ordered GeS0.2Te0.8 [Cm] by GLLB-SC => directionally averaged hole effective mass (harmonic mean) 0.059 m0
ScIn5Y2N8 [Pm] by mBJ (remark: doubtful) => directionally averaged hole effective mass (harmonic mean) 0.680 m0
In2Te5 [I4/m] by vdW-DF-C09 => directionally averaged hole effective mass (harmonic mean) 0.262 m0, polycrystalline shear modulus in the Voigt-Reuss-Hill approximation 13.70 GPa, aggregate Young's modulus Y (VRH) 35.00 GPa, elastic modulus C11 56.11 GPa, elastic modulus C12 13.43 GPa, elastic modulus C13 10.52 GPa
molybdomenite (PbSeO3), two-dimensional crystal, 3-layer-thick film by r2SCAN+rVV10 (remark: doubtful) => directionally averaged hole effective mass (harmonic mean) 2.284 m0
GaAl4AsSb4 [P1] by DFT-PBE (remark: doubtful: it relaxed to a cell whose proportions differ from the given one's by over 8%) => directionally averaged hole effective mass (harmonic mean) 0.279 m0, polycrystalline shear modulus in the Voigt-Reuss-Hill approximation 30.68 GPa, aggregate Young's modulus Y (VRH) 76.78 GPa, Poisson's ratio (Voigt–Reuss–Hill average) 0.251, Vickers hardness (empirical model) 4.633 GPa
ScAlSi2O7 [C2] by DFT-PBE => directionally averaged hole effective mass (harmonic mean) 2.422 m0
Li2AgNbS4 [P-42m] by DFT-PBEsol (remark: doubtful) => directionally averaged hole effective mass (harmonic mean) 1.464 m0
MgPb3I8 [P2/m], two-dimensional crystal, 2-layer-thick film by PBEsol+D3 => directionally averaged hole effective mass (harmonic mean) 1.626 m0
MoSeTe [C2/m] by PBE+D3(BJ) => directionally averaged hole effective mass (harmonic mean) 1.453 m0
ordered InSe0.5S0.5 [Pmn2_1] by RPBE => directionally averaged hole effective mass (harmonic mean) 0.307 m0
Hg3B2O6 [R-3c], two-dimensional crystal, 1L nanosheet by DFT (LDA) (remark: doubtful) => directionally averaged hole effective mass (harmonic mean) 7.180 m0
Li2TaNbO6 [Amm2] by DFT (LDA) => directionally averaged hole effective mass (harmonic mean) 3.073 m0
Mg5ZnS2Se3Te [Pm] by DFT (LDA) => directionally averaged hole effective mass (harmonic mean) 0.463 m0
Mg2SnSiO6 [R3] by DFT-PBEsol (remark: doubtful) => directionally averaged hole effective mass (harmonic mean) 2.070 m0
ordered Si1.5Ge1.5N4 [R-3m] by PBE+D3(BJ) => directionally averaged hole effective mass (harmonic mean) 0.821 m0
In3AlGa2P5As [P1] by DFT (LDA) => directionally averaged hole effective mass (harmonic mean) 0.143 m0
SnGeSSe [P21/m] by GLLB-SC => directionally averaged hole effective mass (harmonic mean) 0.294 m0
NaLiZrMoO6 [R3] by DFT-PBE (remark: doubtful) => directionally averaged hole effective mass (harmonic mean) 3.212 m0
ScAlBr6 [R-3] by DFT-PBE => directionally averaged hole effective mass (harmonic mean) 0.618 m0
AlCl3 [C2/m] by optB88-vdW => directionally averaged hole effective mass (harmonic mean) 1.536 m0
Mg2TiSn3O10 [Cm] by DFT-PBE (remark: doubtful) => directionally averaged hole effective mass (harmonic mean) 2.742 m0
YScAl2N4 [Cmmm] by DFT-PBE => directionally averaged hole effective mass (harmonic mean) 0.273 m0, highest zone-center phonon frequency of the computed cell 717.7 cm^-1
ordered Mg0.8Zn0.2O [C2/m] by WC => directionally averaged hole effective mass (harmonic mean) 1.216 m0
alpha-MoO3 [Pnma], two-dimensional crystal, 1L nanosheet by DFT-PBEsol => directionally averaged hole effective mass (harmonic mean) 1.171 m0
SnSi2Ge3 [Imm2] by DFT (LDA) => directionally averaged hole effective mass (harmonic mean) 0.081 m0
ScNbO4 [I41/a] by DFT-r2SCAN => directionally averaged hole effective mass (harmonic mean) 1.848 m0
AlInO3 [R3c] by PW91 => directionally averaged hole effective mass (harmonic mean) 2.902 m0
Al4SiO8 [C2/m] by DFT-PBE => directionally averaged hole effective mass (harmonic mean) 4.445 m0
GaAl5PSb5 [Pm] by DFT-PBE => directionally averaged hole effective mass (harmonic mean) 0.152 m0
LuOBiS2 [P4/nmm] by r2SCAN+rVV10 => directionally averaged hole effective mass (harmonic mean) 0.165 m0
Cs2PbCdBr2Cl4 [P4/mmm] by DFT-PBE => directionally averaged hole effective mass (harmonic mean) 0.370 m0
Cd6TeSSe4 [Cm] by revPBE => directionally averaged hole effective mass (harmonic mean) 0.249 m0